amorphous In-Zn-O with In:Zn = 5:1, In atom (bonded to 6 O; 2.65 Å from the defect) (the higher in coupling of 2 such) at interstitial H (charge -1; as a hydroxyl; nearest metals Zn at 2.4 Å, In at 2.6 Å, In at 2.6 Å, In at 2.7 Å and In at 2.9 Å) by r²SCAN (remark: such values missed their lab check, which had only other elements; a learned potential made the glass; metals trap two of the electrons, and in HSE06 such forms are almost never as stable as charge +1; includes a lasting rearrangement of the glass) → ¹¹⁵In C_Q 160 MHz, asymmetry parameter of the nuclear quadrupole interaction 0.64
amorphous In-Ga oxide (In:Ga = 2:1), In atom (bonded to 5 O at 2.04 to 2.31 Å), defect-free, quenched sample 3 by r²SCAN (remark: such values missed their lab check, which had only other elements; a learned potential made the glass) → ¹¹⁵In C_Q 179 MHz, asymmetry parameter of the nuclear quadrupole interaction 0.84
amorphous In-Zn oxide (In:Zn = 2:1), In atom (bonded to 6 O; 2.75 Å from the defect) (the lower in coupling of 2 such) at interstitial H (charge -1; as a hydroxyl; nearest metals In at 2.4 Å, In at 2.7 Å, In at 2.7 Å, In at 2.8 Å and Zn at 2.8 Å) by r²SCAN (remark: such values missed their lab check, which had only other elements; a learned potential made the glass; the structure isn't a minimum in HSE06; it may ionize in a larger cell; metals trap two of the electrons, and in HSE06 such forms are almost never as stable as charge +1) → ¹¹⁵In C_Q -174 MHz, asymmetry parameter of the nuclear quadrupole interaction 0.53
amorphous In-Ga-Zn oxide (In:Ga:Zn = 10:1:1), In atom (bonded to 7 O at 2.10 to 2.56 Å), defect-free, quenched sample 6 by HSE06 on r2SCAN geometries (remark: such values missed their lab check, which had only other elements; a learned potential made the glass) → ¹¹⁵In C_Q -210 MHz